Simulation summary

## transition state of the gas-phase ligand exchange Ru(CH3)Cp(CO)2 + GeH4 → RuHCp(CO)2 + GeH3CH3, S = 0 pathway, step 1 of 2
ωB97X-D3(BJ) results
scissile Ru–C bond distance: 2.16 Å
Ru–C Mayer BO (bond cleaved in the reaction): 0.85
scissile Ge–H bond distance: 1.97 Å
Ge–H Mayer BO (bond cleaved in the reaction): 0.18
Ru–H separation for the bond created by the reaction: 1.57 Å
MBO of the Ru–H bond that forms in the reaction: 0.71

## reactant complex of the gas-phase reaction Ru(dmpd)2 + Si(OH)(NH2)3 → Ru(OSi(NH2)3)(dmpd) + Hdmpd, singlet; second reactant: a molecular model of a silanol on nitride; surface modeled: silicon nitride; Hdmpd: 2,4-dimethyl-1,3-pentadiene, dmpd: 2,4-dimethylpentadienyl
ωB97X-D3(BJ) results
scissile Ru–C bond distance: 2.16 Å
Ru–C Mayer BO (bond cleaved in the reaction): 2.72
scissile H–O bond distance: 0.97 Å
H–O Mayer BO (bond cleaved in the reaction): 0.85
Ru–O separation for the bond created by the reaction: 3.69 Å
MBO of the Ru–O bond that forms in the reaction: 0.02

## gas-phase ligand exchange Ru(CH3)Cp(CO)2 + AlCl3 → Ru(CH3)Cl(CO)2 + AlCpCl2
ωB97X-D3(BJ) results
length of the reacting Ru–C bond in the first reactant: 2.25 Å
first-reactant Mayer bond order for the Ru–C bond that undergoes reaction: 1.84
Hirshfeld charge q_Ru in reactant 1: 0.33 e
r(Al-Cl) for the reacting bond of reactant 2: 2.07 Å
Mayer bond order in reactant 2 of the Al–Cl bond involved in the reaction: 1.27
Al Hirshfeld charge (reactant 2): 0.54 e